DFT results

cesium sodium osmium oxide (CsNaOsO4) in I-4 by r2SCAN meta-GGA → 5p orbital population per Cs atom (occupied states) 6.0, barycentre of the filled part of the Cs 5p band referenced to the valence band edge Ev -8.00 eV, 5d orbital population per Os atom (occupied states) 5.1, barycentre of the filled part of the Os 5d band referenced to the valence band edge Ev -5.47 eV, 2p orbital population per O atom (occupied states) 4.8, barycentre of the filled part of the O 2p band referenced to the valence band edge Ev -3.86 eV
indium tin telluride (In2Sn2Te5) in C2/m by r²SCAN+rVV10 → 5s orbital population per In atom (occupied states) 1.2, barycentre of the filled part of the In 5s band referenced to the valence band edge Ev -6.48 eV, 5p orbital population per In atom (occupied states) 1.7, 5s orbital population per Sn atom (occupied states) 1.8, barycentre of the filled part of the Sn 5s band referenced to the valence band edge Ev -6.22 eV, 5p orbital population per Sn atom (occupied states) 2.0
Sc-Al compound Sc5Al3 in I4/mmm by r2SCAN meta-GGA → 3d orbital population per Sc atom (occupied states) 1.9, mean energy of the filled scandium 3d states measured from the Fermi level -1.29 eV, 3p orbital population per Al atom (occupied states) 2.6, mean energy of the filled aluminum 3p states measured from the Fermi level -2.14 eV
Hg6TlSe4Br5 in I4/m by r²SCAN+rVV10 → 6s orbital population per Tl atom (occupied states) 2.0, barycentre of the filled part of the Tl 6s band referenced to the valence band edge Ev -3.55 eV, 6p orbital population per Tl atom (occupied states) 0.8, 5d orbital population per Hg atom (occupied states) 9.9, barycentre of the filled part of the Hg 5d band referenced to the valence band edge Ev -6.02 eV, 4p orbital population per Se atom (occupied states) 4.6
Ti-Nb-Ir compound TiNb4Ir5 in P4/mmm by r2SCAN meta-GGA → 3d orbital population per Ti atom (occupied states) 2.8, mean energy of the filled titanium 3d states measured from the Fermi level -3.21 eV, 4d orbital population per Nb atom (occupied states) 4.2, mean energy of the filled niobium 4d states measured from the Fermi level -2.71 eV, 5d orbital population per Ir atom (occupied states) 7.9, mean energy of the filled iridium 5d states measured from the Fermi level -3.37 eV
thorium cobalt boride (Th2CoB10) in Pbam by r2SCAN meta-GGA → 2p orbital population per B atom (occupied states) 2.4, mean energy of the filled boron 2p states measured from the Fermi level -5.34 eV
lutetium vanadium fluoride (LuVF7) in P21/m by r²SCAN+U → 5d orbital population per Lu atom (occupied states) 0.9, barycentre of the filled part of the Lu 5d band referenced to the valence band edge Ev -4.50 eV, 4f orbital population per Lu atom (occupied states) 14, barycentre of the filled part of the Lu 4f band referenced to the valence band edge Ev -1.97 eV, 3d orbital population per V atom (occupied states) 2.7, barycentre of the filled part of the V 3d band referenced to the valence band edge Ev -4.00 eV
Pd-Ag-Au compound Pd3AgAu4 in C2/m by r2SCAN meta-GGA → 4d orbital population per Pd atom (occupied states) 9.5, mean energy of the filled palladium 4d states measured from the Fermi level -1.99 eV, 4d orbital population per Ag atom (occupied states) 9.8, mean energy of the filled silver 4d states measured from the Fermi level -4.16 eV, 5d orbital population per Au atom (occupied states) 9.7, mean energy of the filled gold 5d states measured from the Fermi level -4.12 eV
silver tin selenide (Ag4Sn2Se5) in R-3m by r²SCAN+rVV10 → 4d orbital population per Ag atom (occupied states) 9.8, mean energy of the filled silver 4d states measured from the Fermi level -3.88 eV, 5s orbital population per Sn atom (occupied states) 1.8, mean energy of the filled tin 5s states measured from the Fermi level -6.10 eV, 5p orbital population per Sn atom (occupied states) 1.8, 4p orbital population per Se atom (occupied states) 4.7
La-Ni-Cu-Sn compound LaNiCuSn2 in P4/nmm by r2SCAN meta-GGA → 5d orbital population per La atom (occupied states) 2.2, mean energy of the filled lanthanum 5d states measured from the Fermi level -2.31 eV, 4f orbital population per La atom (occupied states) 0.2, mean energy of the filled lanthanum 4f states measured from the Fermi level -1.65 eV, 3d orbital population per Ni atom (occupied states) 8.9, mean energy of the filled nickel 3d states measured from the Fermi level -1.64 eV
V-Ni-Ga compound V12NiGa3 in Pmmm by r2SCAN meta-GGA → 4p orbital population per Ga atom (occupied states) 2.7, mean energy of the filled gallium 4p states measured from the Fermi level -2.95 eV
Zr2Ti3Sn4 in P21/c by r2SCAN meta-GGA → 4d orbital population per Zr atom (occupied states) 3.2, mean energy of the filled zirconium 4d states measured from the Fermi level -1.78 eV, 3d orbital population per Ti atom (occupied states) 3.0, mean energy of the filled titanium 3d states measured from the Fermi level -1.35 eV, 5s orbital population per Sn atom (occupied states) 1.3, mean energy of the filled tin 5s states measured from the Fermi level -7.98 eV
Sc5Ni2In4 in Pbam by r2SCAN meta-GGA → 5p orbital population per In atom (occupied states) 2.5, mean energy of the filled indium 5p states measured from the Fermi level -2.56 eV
W2Zr4C3P3 in C2/c by r2SCAN meta-GGA → 4d orbital population per Zr atom (occupied states) 3.0, 5d orbital population per W atom (occupied states) 4.8, mean energy of the filled tungsten 5d states measured from the Fermi level -3.78 eV, 2p orbital population per C atom (occupied states) 3.3, mean energy of the filled carbon 2p states measured from the Fermi level -4.33 eV, 3p orbital population per P atom (occupied states) 3.7
CuPS3 in C2/m by r²SCAN+rVV10 → 3d orbital population per Cu atom (occupied states) 9.5, mean energy of the filled copper 3d states measured from the Fermi level -2.62 eV, 3p orbital population per P atom (occupied states) 3.0, 3p orbital population per S atom (occupied states) 4.5, mean energy of the filled sulfur 3p states measured from the Fermi level -3.39 eV
Ba3RbSbO6 in R-3c by r2SCAN meta-GGA → 4p orbital population per Rb atom (occupied states) 5.9, barycentre of the filled part of the Rb 4p band referenced to the valence band edge Ev -9.44 eV, 5p orbital population per Ba atom (occupied states) 5.9, barycentre of the filled part of the Ba 5p band referenced to the valence band edge Ev -10.80 eV, 5s orbital population per Sb atom (occupied states) 0.8, barycentre of the filled part of the Sb 5s band referenced to the valence band edge Ev -6.85 eV